Calculated properties

Compound  System  Theory  Remark  Result
a Ge vacancy near the interface of Al2O3 on Ge(001)  3.3 Å into the Ge from interface 1, the upper (001) face of Ge against Al2O3, at a site bonded to 4 Ge  HSE  one site in one model; one charge is only metastable; not converged with the cell's size; this method missed its lab check  optical (vertical) transition level ε_opt(-3→-4) above the valence band edge of Ge 1.10 eV; E(q = -4, geometry of q = -3) − E(q = -4, relaxed geometry) 0.11 eV; optical (vertical) transition level ε_opt(-4→-3) above the valence band edge of Ge 0.86 eV; E(q = -3, geometry of q = -4) − E(q = -3, relaxed geometry) 0.13 eV; mass-weighted atomic displacement on charge capture or emission, ΔQ (-3/-4) 2.7 amu^½ Å
germanium vacancy (V_Ge) in the vicinity of the Ge(001)-SiO₂ interface  depth 4.9 Å in Ge (interface 1), site coordinated by 4 Ge  HSE  one site in one model; one charge is only metastable; not converged with the cell's size; this method missed its lab check  optical (vertical) transition level ε_opt(+1→0) above the valence band edge of Ge -0.14 eV; E(q = 0, geometry of q = +1) − E(q = 0, relaxed geometry) 0.20 eV; mass-weighted atomic displacement on charge capture or emission, ΔQ (+1/0) 4.3 amu^½ Å